First-principles data

- rhombohedral PdCo3Si4 in R3: MACE-MPA-0 (machine-learned potential) E_f -0.51 eV per atom
- WRuIr2O8 in Pmmm: DFT (PBE) E_f -1.14 eV per atom
- trigonal Mn3S2Te in P3m1: DFT (PBE) (remark: not the ground state) E_f -0.31 eV per atom
- tetragonal Cu2ScLiO4 in P4/mmm: DFT (PBEsol) (remark: doubtful: it includes the strain energy of another functional's geometry) E_f -1.69 eV per atom